- InAlN2 in P3m1, on the lattice of GaAlN2: DFT (LDA) calculated band-gap energy 1.00 eV; vs experiment: Al0.5In0.5N (alloy, wurtzite, P63mc): optical gap = 2.56 eV (film, sputtered on sapphire, degenerate n-type 10^20-10^21 cm-3, Burstein-Moss shifted)
- CrOBr, atomically thin sheet, in-plane strain: +3%, biaxial: DFT-PBE magnetic moment per atom 1.00 μB per atom
- K<sub>2</sub>La<sub>2</sub>Si<sub>3</sub>O<sub>10</sub> in I4/mmm: DFT-r2SCAN formation energy from the elements -2.93 eV/atom
- tetragonal WSi2 in I4/mmm: WC formation energy from the elements -0.41 eV/atom; vs experiment: formation enthalpy = -91.8 kJ/mol
- In2B3N5 in Fmm2: rev-vdW-DF2 (remark: doubtful) hole effective mass m<sub>h</sub>* harmonically averaged over directions 1.070 mₑ
- Ba<sub>2</sub>SbNbTe<sub>6</sub> in P-3m1, P = 3 GPa: DFT-PBEsol relative change in volume ΔV/V<sub>0</sub> -7.894 %
- BaPd<sub>2</sub>PGe in P4mm: PET-MAD-S 1.6 (machine-learned potential) volume per atom 20.3 Å³/atom
- ZrNiGe in F-43m, with the lattice vectors of TiNiGe: DFT-PBEsol G<sub>VRH</sub> 114.2 GPa, isotropic Young's modulus in the Voigt–Reuss–Hill (VRH) scheme 297.2 GPa, single-crystal elastic constant C11 415.9 GPa, single-crystal elastic constant C12 166.3 GPa, single-crystal elastic constant C44 107.6 GPa
- CoCl<sub>2</sub> in C2/m: vdW-DF-cx maximum atom-resolved spin moment 2.472 μ_B; vs experiment: CoCl2 (rhombohedral, R-3m): ordered moment = 3.1 μB (for Co, neutron diffraction)
- Sb3AlPAs3 in Pm, on the lattice of In3AlPAs3: DFT-PBEsol avg. NN distance r<sub>NN</sub> 2.561 Å, mean distance between the antimony site and the 4 closest atoms 2.749 Å
- Al4ZrC4 in P-3m1, at 4 GPa: DFT-r2SCAN relative change in volume ΔV/V<sub>0</sub> -2.058 %
- Fe<sub>2</sub>CuNi in R-3m: DFT-PBEsol density of states N(E) averaged over approximately E<sub>F</sub> ± 0.2 eV 0.847 states/eV per atom, mean magnitude of the group velocity on the Fermi surface 3.307 10⁵ m/s, maximum atom-resolved spin moment 2.394 μ_B